First-principles data

crystal & space group & theory & result \\
\hline
Pb$_3$Zn$_3$Te$_4$Se$_2$ & P1 & rVV10 & average nearest-neighbor distance around Te (CN = 3) 2.826 angstrom \\
Al$_4$Si$_4$TeS$_3$ & Pm & r²SCAN+rVV10 & average nearest-neighbor distance around Te (CN = 3) 2.622 angstrom; average nearest-neighbor distance around S (CN = 3) 2.352 angstrom \\
BeInAlTe$_3$Se & P1 & DFT-PBEsol & average nearest-neighbor distance around Te (CN = 3) 2.625 angstrom \\
BiSbSTe2 & Cm & r²SCAN+D3(BJ) & average nearest-neighbor distance around Te (CN = 3) 3.045 angstrom \\
GeSnTeSe & Cm & DFT-PBEsol & average nearest-neighbor distance around Te (CN = 3) 2.888 angstrom \\
Ga2SeTeS & Cc & DFT (r2SCAN) & average nearest-neighbor distance around Te (CN = 3) 2.636 angstrom; average nearest-neighbor distance around S (CN = 3) 2.358 angstrom \\
ZnIn$_2$S$_2$TeSe & P1 & DFT (r2SCAN) & average nearest-neighbor distance around Te (CN = 3) 2.737 angstrom \\
Hf$_2$Sn$_2$Te$_3$S$_5$ & P1 & r²SCAN+D3(BJ) & average nearest-neighbor distance around Te (CN = 3) 2.899 angstrom \\